DFT results

r²SCAN run on GaPdCoHf [F-43m, No. 216] finished: electrons per atom (filled shells, Ga 4s) = 1.1, band centre from the Fermi level (filled shells, Ga 4s) = -7.46 eV, electrons per atom (filled shells, Ga 4p) = 2.6, band centre from the Fermi level (filled shells, Ga 4p) = -3.51 eV
r²SCAN+U run on NiP3O9 [Pccn, No. 56] finished: electrons per atom (filled shells, Ni 3d) = 8.0, band centre from the valence band top (filled shells, Ni 3d) = -3.06 eV, electrons per atom (filled shells, P 3p) = 1.1, band centre from the valence band top (filled shells, P 3p) = -5.97 eV, electrons per atom (filled shells, O 2p) = 5.0, band centre from the valence band top (filled shells, O 2p) = -3.24 eV
r²SCAN run on Gd3Pt4 [R-3] finished: electrons per atom (filled shells, Gd 5d) = 2.0, band centre from the Fermi level (filled shells, Gd 5d) = -3.19 eV, electrons per atom (filled shells, Gd 4f) = 7.1, band centre from the Fermi level (filled shells, Gd 4f) = -5.17 eV, electrons per atom (filled shells, Pt 5d) = 9.0, band centre from the Fermi level (filled shells, Pt 5d) = -3.23 eV
r²SCAN run on Zr3NbRh2 [P4/mmm] finished: electrons per atom (filled shells, Zr 4d) = 2.9, band centre from the Fermi level (filled shells, Zr 4d) = -2.35 eV, electrons per atom (filled shells, Nb 4d) = 4.3, band centre from the Fermi level (filled shells, Nb 4d) = -1.49 eV, electrons per atom (filled shells, Rh 4d) = 8.3, band centre from the Fermi level (filled shells, Rh 4d) = -3.13 eV
r²SCAN+rVV10 run on BiCdCs [P4/nmm, No. 129] finished: electrons per atom (filled shells, Bi 6p) = 4.5, band centre from the Fermi level (filled shells, Bi 6p) = -1.78 eV
r²SCAN+U run on MoCuO4 [P2/c, No. 13] finished: electrons per atom (filled shells, Cu 3d) = 9.1, band centre from the valence band top (filled shells, Cu 3d) = -3.49 eV, electrons per atom (filled shells, Mo 4d) = 3.3, band centre from the valence band top (filled shells, Mo 4d) = -4.41 eV, electrons per atom (filled shells, O 2p) = 4.9, band centre from the valence band top (filled shells, O 2p) = -2.90 eV
r²SCAN run on ThSi2-type YSi2 [I41/amd] finished: electrons per atom (filled shells, Y 4d) = 2.3, band centre from the Fermi level (filled shells, Y 4d) = -3.07 eV, electrons per atom (filled shells, Si 3p) = 2.9, band centre from the Fermi level (filled shells, Si 3p) = -4.45 eV
r²SCAN run on BaZnAlGe2 [I-4m2] finished: electrons per atom (filled shells, Ba 5p) = 6.0, band centre from the Fermi level (filled shells, Ba 5p) = -13.75 eV, electrons per atom (filled shells, Zn 3d) = 10, band centre from the Fermi level (filled shells, Zn 3d) = -7.48 eV, electrons per atom (filled shells, Al 3p) = 2.2, band centre from the Fermi level (filled shells, Al 3p) = -4.57 eV
r²SCAN run on In2Ag5Ba [Immm, No. 71] finished: electrons per atom (filled shells, In 5p) = 2.6, band centre from the Fermi level (filled shells, In 5p) = -2.23 eV
r²SCAN run on Ca3Pd2Ge3 [Cmcm] finished: electrons per atom (filled shells, Pd 4d) = 9.4, band centre from the Fermi level (filled shells, Pd 4d) = -3.27 eV, electrons per atom (filled shells, Ge 4s) = 1.6, band centre from the Fermi level (filled shells, Ge 4s) = -8.31 eV, electrons per atom (filled shells, Ge 4p) = 3.4, band centre from the Fermi level (filled shells, Ge 4p) = -2.26 eV
r²SCAN+U run on SrCo2(AsO4)2 [R-3] finished: electrons per atom (filled shells, Co 3d) = 7.2, band centre from the valence band top (filled shells, Co 3d) = -2.59 eV, electrons per atom (filled shells, As 4s) = 0.5, band centre from the valence band top (filled shells, As 4s) = -9.35 eV, electrons per atom (filled shells, As 4p) = 1.2, band centre from the valence band top (filled shells, As 4p) = -5.54 eV
r²SCAN+rVV10 run on C13H8Co2MoO7 [P-1, No. 2] finished: electrons per atom (filled shells, Co 3d) = 7.7, band centre from the valence band top (filled shells, Co 3d) = -2.02 eV, electrons per atom (filled shells, Mo 4d) = 4.8, band centre from the valence band top (filled shells, Mo 4d) = -1.72 eV, electrons per atom (filled shells, H 1s) = 0.6, band centre from the valence band top (filled shells, H 1s) = -6.10 eV